- RbSr2SbO5 [Immm]: r²SCAN 4p orbital population per Rb atom (occupied states) 6.0, mean energy of the filled rubidium 4p states measured from the valence band edge -9.44 eV, 5s orbital population per Sb atom (occupied states) 0.7, mean energy of the filled antimony 5s states measured from the valence band edge -7.53 eV, 5p orbital population per Sb atom (occupied states) 1.1, mean energy of the filled antimony 5p states measured from the valence band edge -4.02 eV